First-principles data

We ran rev-vdW-DF2 on the reaction O2* → 2 O* on Ir(111) precovered with 1.2 (MeCp) per nm² (1.61 nm² of surface per periodic cell) and found that its transition-state O–O bond length for the bond being broken is 1.68 Å, its magnitude of the imaginary vibrational wavenumber at the saddle point, slab kept rigid is 376 cm^-1, its q$_{ads}$(TS), net Bader charge is -0.94 e and its zero-point energy correction to the forward activation energy is -0.03 eV.
We ran rev-vdW-DF2 on the decomposition of surface-bound O$_2$ to 2 surface-bound oxygen atoms on the Rh(111) facet and found that its transition-state O–O bond length for the bond being broken is 1.65 Å, its magnitude of the imaginary vibrational wavenumber at the saddle point, slab kept rigid is 409 cm^-1, its q$_{ads}$(TS), net Bader charge is -0.88 e and its zero-point energy correction to the forward activation energy is -0.03 eV.